| Formula | Space group | System | Functional | Remark | Q at fixed vacancy concentration [eV] |
|---|---|---|---|---|---|
| tantalum diboride (TaB2) | No. 191 | vacancy-mediated Sb diffusion, on the Ta sublattice, in a pair with one Ta vacancy | optB86b-vdW on r2SCAN geometries | the same calculation in r2SCAN missed its lab check | 5.04 |
| Ni2Al3 | No. 164 | vacancy-mediated Ir diffusion, on the Al sublattice, in a pair with one Al vacancy | optB86b-vdW on r2SCAN geometries | the same calculation in r2SCAN missed its lab check | 0.97 |
| molybdenum phosphide (MoP) | No. 187 | vacancy-mediated Bi diffusion, on the P sublattice, in a pair with one P vacancy | RPBE on r2SCAN geometries | the same calculation in r2SCAN missed its lab check | 2.27 |